r2SCAN+rVV10 gives monoclinic RaCaCl4 in P2/c a density-of-states mass of conduction electrons of 0.41 mₑ, an effective DOS Nc (T = 300 K) of 6.7e+18 cm^-3, an energy separation to the next conduction band of 0.47 eV, a valence-band hole effective mass of 6.3 mₑ, a density of states effective mass of holes of 9.9 mₑ and a Nv at 300 K of 7.8e+20 cm^-3. r2SCAN predicts that monoclinic Na2Mn2VSe4 in C2/m has a density-of-states mass of conduction electrons of 7.4 mₑ, an effective DOS Nc (T = 300 K) of 5e+20 cm^-3, an energy separation to the next conduction band of the same spin of 0.03 eV, a valence-band hole effective mass of 6.8 mₑ, a density of states effective mass of holes of 11 mₑ and a Nv at 300 K of 9.4e+20 cm^-3. r2SCAN+rVV10 predicts that triclinic C22H40N4 in P-1 has a density-of-states mass of conduction electrons of 11 mₑ, an effective DOS Nc (T = 300 K) of 9e+20 cm^-3, an energy separation to the next conduction band of 2.54 eV, a valence-band hole effective mass of 33 mₑ, a density of states effective mass of holes of 16 mₑ and a Nv at 300 K of 1.6e+21 cm^-3. r2SCAN+rVV10 gives tetragonal CsNaHgTe2 in I-4m2 a density-of-states mass of conduction electrons of 0.15 mₑ, an effective DOS Nc (T = 300 K) of 1.4e+18 cm^-3, an energy separation to the next conduction band of 2.17 eV, a valence-band hole effective mass of 0.46 mₑ, a density of states effective mass of holes of 0.85 mₑ and a Nv at 300 K of 1.9e+19 cm^-3.